{"formula": "TcP2O7", "sg": "P2_1", "xc": "r2SCAN", "site magnetic moment (max.) [μ_B]": 1.72, "spontaneous magnetization [T]": 0.00, "FM stabilisation energy against the most favourable competing order [meV per magnetic atom]": -12.5}
{"formula": "CaLa3Co3C3", "sg": "Imm2", "xc": "r2SCAN", "magnetic moment per atom [μB/atom]": 0.00}
{"formula": "Hf2Te3", "sg": "R-3", "xc": "r2SCAN+rVV10", "mean atomic volume [Å^3/atom]": 27.6}
{"formula": "Tl2CdGeTe4", "sg": "I-42m", "xc": "r2SCAN", "density [g cm⁻³]": 6.96, "energy above the convex hull of competing phases [meV/atom]": -6, "cohesion energy [eV/atom]": 2.62}
{"formula": "CoGeF8", "sg": "Imm2", "case": "element: Li", "xc": "r2SCAN+U", "calculated bandgap of the Li-filled structure [eV]": 2.53}
{"formula": "CrVSCl3", "sg": "C2/c", "xc": "r2SCAN+U+rVV10", "largest altermagnetic band splitting [eV]": 0.44, "mean altermagnetic band splitting [eV]": 0.084, "energy of the lowest non-altermagnetic order relative to the lowest altermagnetic order [meV per magnetic atom]": 13.0}
{"formula": "K2NaBi", "sg": "P6_3/mmc", "xc": "r2SCAN+rVV10", "magnetic moment per atom [μB/atom]": 0.00}
{"formula": "ordered Cs0.5Rb0.5VH3", "sg": "P-6m2", "xc": "r2SCAN+rVV10", "density [g cm⁻³]": 3.29, "energy above the convex hull of competing phases [meV/atom]": -29, "cohesion energy [eV/atom]": 2.90}
{"formula": "SmRu2", "sg": "Fd-3m", "xc": "PBE", "density [g cm⁻³]": 10.59, "energy above the convex hull of competing phases [meV/atom]": 22, "total DOS at the Fermi energy [per eV per atom]": 1.27}
{"formula": "Th2ZrS6", "sg": "P-62m", "xc": "r2SCAN", "magnetic moment per atom [μB/atom]": 0.00}
{"formula": "YZnAl", "sg": "Cmcm", "xc": "r2SCAN", "density [g cm⁻³]": 5.14, "energy above the convex hull of competing phases [meV/atom]": 45, "cohesion energy [eV/atom]": 3.53, "total DOS at the Fermi energy [per eV per atom]": 0.61}
{"formula": "D03-ordered Fe3Be", "xc": "r2SCAN", "density [g cm⁻³]": 6.75, "energy above the convex hull of competing phases [meV/atom]": 100, "cohesion energy [eV/atom]": 4.44, "total DOS at the Fermi energy [per eV per atom]": 0.63}
{"formula": "LiPt2", "sg": "Fd-3m", "xc": "LDA", "density [g cm⁻³]": 13.60, "total DOS at the Fermi energy [per eV per atom]": 0.35}
{"formula": "NdRhAs", "sg": "I4_1md", "xc": "r2SCAN", "remark": "4f levels left out", "calculated VBM–CBM gap [eV]": 0.00}
{"formula": "2H-WS2", "sg": "P6_3/mmc", "xc": "HSE06", "calculated VBM–CBM gap [eV]": 1.53, "expt.": "band gap = 1.4 eV (bulk, indirect)"}
{"formula": "NbVMn", "sg": "Imma", "xc": "r2SCAN", "E_f [eV/atom]": -0.10}